Within HSE06+SOC, conduction electrons in CsBaPS$_{4}$ in No. 62 is found to have an absolute Seebeck coefficient S(T = 900 K) at doping level N = 1e+18 cm⁻³ of -586 μV K⁻¹, an absolute Seebeck coefficient S(T = 900 K) at doping level N = 1e+19 cm⁻³ of -389 μV K⁻¹, an absolute Seebeck coefficient S(T = 900 K) at doping level N = 1e+20 cm⁻³ of -200 μV K⁻¹ and an absolute Seebeck coefficient S(T = 900 K) at doping level N = 1e+21 cm⁻³ of -70 μV K⁻¹.

Within r2SCAN+U, PrMnGeO$_{5}$ in No. 2 is found to have a formation energy per atom of -2.6 eV atom⁻¹.

Within r2SCAN+U, Cu$_{2}$NiSiO$_{5}$ in No. 12 (calculated at 300 K) is found to have a κ$_{L}$ of 5.2 W/mK, a monoisotopic lattice thermal conductivity of 5.2 W/mK, a lattice thermal conductivity at a crystallite size of 100 nm of 3.2 W/mK, a thermal diffusivity α (lattice only) of 1.9 mm²/s, a C$_{V}$/V of 2.67 MJ/(m³ K) and an anharmonic phonon linewidth as a percentage of phonon frequency (weighted by heat capacity) of 2.9.

Within r2SCAN meta-GGA, MgSn(AsO$_{4}$)$_{2}$ in No. 12 is found to have an ε(0) of 9.

Within HSE06+SOC, valence-band holes in SrV$_{2}$O$_{2}$F$_{8}$ in No. 12 (remark: The holes are so heavy that they may hop rather than move in bands, which the calculation assumes) is found to have an absolute Seebeck coefficient S(T = 300 K) at doping level N = 1e+18 cm⁻³ of 811 μV K⁻¹, an absolute Seebeck coefficient S(T = 300 K) at doping level N = 1e+19 cm⁻³ of 613 μV K⁻¹, an absolute Seebeck coefficient S(T = 300 K) at doping level N = 1e+20 cm⁻³ of 414 μV K⁻¹ and an absolute Seebeck coefficient S(T = 300 K) at doping level N = 1e+21 cm⁻³ of 217 μV K⁻¹.

Valence-band holes in Cd$_{4}$SeS$_{3}$ in No. 31 was studied in r2SCAN+SOC, where its (S²σ/τ)_max at room temperature subject to abs(S) ≥ 100 μV/K equals 8.1 ×10¹⁰ W/(m K² s).

MgFeV(P$_{2}$O$_{7}$)$_{2}$ in No. 1 (calculated at 300 K) was studied in r2SCAN+U, where its cutoff frequency for 50% of the phonon heat transport in 100 nm grains equals 69 cm^-1 and its cutoff frequency for 90% of the phonon heat transport in 100 nm grains equals 206 cm^-1.

Within r2SCAN+U, alpha-CoSO$_{4}$ (calculated at 600 K) is found to have a cutoff frequency for 50% of the phonon heat transport in 100 nm grains of 100 cm^-1 and a cutoff frequency for 90% of the phonon heat transport in 100 nm grains of 293 cm^-1.

Within r2SCAN meta-GGA, thenardite-type Cd$_{2}$SiO$_{4}$ (calculated at 300 K) is found to have a median heat-carrier MFP of 35 nm, a median speed of heat-carrying phonons of 2.6 km s⁻¹ and a κ-weighted median phonon relaxation time of 10 ps.

TiV$_{3}$O$_{8}$ in No. 1 was studied in HSE06 hybrid DFT, where its electronic contribution to the dielectric constant equals 5.33, its index of refraction (n) equals 2.31, its Δn equals 0.233, its reflectivity below the band gap equals 0.156 and its electronic polarizability α$_{e}$ equals 19.6 Å³ per formula unit.

Within r2SCAN+SOC, conduction electrons in Cd$_{2}$Ge$_{2}$AsP$_{3}$ in No. 5 is found to have a (S²σ/τ)_max at room temperature subject to abs(S) ≥ 100 μV/K of 1.1 ×10¹⁰ W/(m K² s).

Within r2SCAN+rVV10 and r2SCAN, Ag$_{2}$IF·H$_{2}$O in No. 4 is found to have a frequency ω of the strongest infrared-active mode of 3024 cm^-1, an integrated IR intensity (strongest peak) of 1542 km/mol, a total integrated IR intensity of 5232 km/mol and a wavenumber of the highest-lying longitudinal polar phonon of 3229 cm^-1.

Within r2SCAN meta-GGA, Cs$_{3}$Mo$_{2}$O$_{6}$F$_{3}$ in No. 194 is found to have an electronic contribution to the dielectric constant of 2.68, an ionic dielectric constant of 4.11, an index of refraction (n) of 1.64, a Δn of 0.075, a reflectivity below the band gap of 0.059 and an electronic polarizability α$_{e}$ of 23.4 Å³ per formula unit.

Within r2SCAN+rVV10 and r2SCAN, ZnGa$_{2}$Te$_{2}$Se$_{2}$ in No. 1 is found to have a peak center of the strongest Raman line of 125 cm^-1, an area fraction of the most intense Raman line in per cent of 47, a scattering efficiency per unit path length and solid angle of the strongest Raman peak of 5900 ×10⁻⁹ per cm per sr, a total Raman scattering efficiency S of 13000 ×10⁻⁹ per cm per sr and an average high-frequency dielectric constant ε$_{∞}$ of 8.04.

Within r2SCAN meta-GGA, Ta$_{5}$Ge$_{3}$ in No. 140 (calculated at 300 K) is found to have a median heat-carrier MFP of 37 nm, a median speed of heat-carrying phonons of 2.6 km s⁻¹ and a κ-weighted median phonon relaxation time of 15 ps.

Electrons in YPt2B in P6222 was studied in r2SCAN+SOC (remark: The undoped crystal's own electrons and holes change the coefficient by 10 μV/K or more up to 10²⁰ per cm³ at 300 K, up to 10²¹ at 600 K and up to 10²¹ at 900 K, and the second set's often at heavier doping and lower temperature too. Those values hang on the overlap, and on giving electrons and holes the same relaxation time. r2SCAN can close a real gap. HSE06 gives these bands no gap), where its maximum S²σ/τ at room temperature equals 3.7 ×10¹⁰ W/(m K² s), its maximum S²σ/τ at 600 K equals 12 ×10¹⁰ W/(m K² s) and its maximum S²σ/τ at 900 K equals 22 ×10¹⁰ W/(m K² s).

Within r2SCAN meta-GGA, TiS in No. 187 (calculated at 600 K) (remark: metallic, and in good metals electrons carry most of the heat; the lattice part leaves out scattering by electrons, so may be too high) is found to have an a-axis lattice thermal conductivity of 25 W/mK, a LTC along the b-axis of 25 W/mK and a lattice thermal conductivity κ$_{l}$ in the c direction of 42 W/mK.

BaRhIn$_{2}$ in No. 63 was studied in r2SCAN meta-GGA, where its rms Fermi velocity √⟨v_F²⟩ equals 0.59 ×10⁶ m/s, its logarithmic moment ω$_{ln}$ of the Eliashberg function equals 9.4 meV, its root-mean-square phonon energy ħω_2 weighted by electron–phonon coupling equals 11 meV, its product λ⟨ω²⟩ of electron-phonon coupling strength and mean-square phonon energy equals 48 meV², its phonon energy at which the cumulative electron-phonon coupling λ(ω) reaches half its total equals 10 meV and its highest phonon energy ħω_max equals 20 meV.

LaPdSbO$_{6}$ in No. 149 was studied in r2SCAN meta-GGA, where its √⟨u_c²⟩ of O at 298 K equals 0.091 Å and its rms thermal displacement of O atoms normal to the c axis at 298 K equals 0.085 Å.

Cs$_{2}$LiPO$_{4}$ in No. 36 was studied in r2SCAN meta-GGA, where its frequency ω of the strongest infrared-active mode equals 1008 cm^-1, its integrated IR intensity (strongest peak) equals 813 km/mol, its total integrated IR intensity equals 3792 km/mol and its wavenumber of the highest-lying longitudinal polar phonon equals 1065 cm^-1.

Within r2SCAN meta-GGA, Pt$_{4}$Si in No. 129 is found to have a Tc with μ* = 0.10 of 0.00 K and a Tc with μ* = 0.16 of 0.00 K.

Electrons in Hg3Te2Br2 in I213 was studied in r2SCAN+SOC, where its absolute Seebeck coefficient S(T = 300 K) at doping level N = 1e+18 cm⁻³ equals -504 μV K⁻¹, its absolute Seebeck coefficient S(T = 300 K) at doping level N = 1e+19 cm⁻³ equals -307 μV K⁻¹, its absolute Seebeck coefficient S(T = 300 K) at doping level N = 1e+20 cm⁻³ equals -130 μV K⁻¹ and its absolute Seebeck coefficient S(T = 300 K) at doping level N = 1e+21 cm⁻³ equals -36 μV K⁻¹.

Li$_{2}$CuSb in No. 216 was studied in r2SCAN meta-GGA, where its frequency ω of the strongest infrared-active mode equals 242 cm^-1, its integrated IR intensity (strongest peak) equals 1200 km/mol, its total integrated IR intensity equals 1349 km/mol and its wavenumber of the highest-lying longitudinal polar phonon equals 362 cm^-1.

Within r2SCAN meta-GGA, X2-Y$_{2}$SiO$_{5}$ is found to have an average frequency weighted by the Y partial VDOS of 191 cm^-1, an average frequency weighted by the Si partial VDOS of 595 cm^-1 and an average frequency weighted by the O partial VDOS of 462 cm^-1.

Conduction electrons in C$_{4}$H$_{5}$ON$_{2}$I in No. 2 was studied in HSE06+SOC, where its maximum S²σ/τ at room temperature equals 14 ×10¹⁰ W/(m K² s), its maximum S²σ/τ at 600 K equals 25 ×10¹⁰ W/(m K² s) and its maximum S²σ/τ at 900 K equals 31 ×10¹⁰ W/(m K² s).

MnGaAlSe$_{4}$ in No. 82 was studied in r2SCAN+rVV10 and HSE06, where its electronic contribution to the dielectric constant equals 5.81, its ionic dielectric constant equals 2.62, its index of refraction (n) equals 2.41, its Δn equals 0.009, its reflectivity below the band gap equals 0.171 and its electronic polarizability α$_{e}$ equals 25.4 Å³ per formula unit.

Valence-band holes in CaFe2O4-type BaLa$_{2}$O$_{4}$ was studied in HSE06+SOC (remark: The holes are so heavy that they may hop rather than move in bands, which the calculation assumes), where its absolute Seebeck coefficient S(T = 600 K) at doping level N = 1e+18 cm⁻³ equals 787 μV K⁻¹, its absolute Seebeck coefficient S(T = 600 K) at doping level N = 1e+19 cm⁻³ equals 589 μV K⁻¹, its absolute Seebeck coefficient S(T = 600 K) at doping level N = 1e+20 cm⁻³ equals 391 μV K⁻¹ and its absolute Seebeck coefficient S(T = 600 K) at doping level N = 1e+21 cm⁻³ equals 200 μV K⁻¹.

Within r2SCAN meta-GGA, σ-Ta$_{2}$Al in No. 136 (calculated at 300 K) (remark: metallic, and in good metals electrons carry most of the heat; the lattice part leaves out scattering by electrons, so may be too high) is found to have a grain-interior phonon thermal conductivity parallel to a at 100 nm grain size of 6.5 W/mK, a lattice thermal conductivity κ$_{L}$ of an individual 100 nm crystallite along the b axis of 6.5 W/mK and an intragrain lattice thermal conductivity along c for a grain size of 100 nm of 18 W/mK.

Ba$_{3}$LaBiS$_{6}$ in No. 167 was studied in r2SCAN and r2SCAN+rVV10, where its wavenumber of the highest-lying longitudinal polar phonon equals 292 cm^-1.

Pb$_{2}$O$_{3}$ in No. 63 was studied in r2SCAN+rVV10, where its F$_{vib}$(50 K) equals 46 meV atom⁻¹, its F$_{vib}$(100 K) equals 42 meV atom⁻¹, its F$_{vib}$(200 K) equals 25 meV atom⁻¹, its F$_{vib}$(298 K) equals -1 meV atom⁻¹, its F$_{vib}$(600 K) equals -120 meV atom⁻¹ and its F$_{vib}$(1000 K) equals -335 meV atom⁻¹.

Within r2SCAN+rVV10, IrSbSe$_{4}$ in No. 12 is found to have a specific heat at constant volume at 298 K of 0.225 J g⁻¹ K⁻¹.

ZnV$_{2}$O$_{4}$ in No. 88 was studied in r2SCAN+U, where its average linear thermal expansion coefficient at room temperature equals 5.5 10⁻⁶/K, its mean CLTE, 300 K to 1000 K equals 7.0 10⁻⁶/K, its coefficient of thermal expansion at room temperature in the full quasiharmonic approximation equals 5.6 10⁻⁶/K, its average Gruneisen parameter at room temperature equals 1.03, its (∂P/∂T)_V at room temperature equals 3.0 MPa/K and its relative volume increase due to zero-point motion equals 0.73 % of volume.